Calculated properties

With r2SCAN+rVV10, we obtain for I4/mcm Nb5Si3(110) on P3121 AlAsO4(01-12) a smallest cross-interface atomic separation of 2.16 Å and an interface dipole potential step ΔV of -1.12 eV.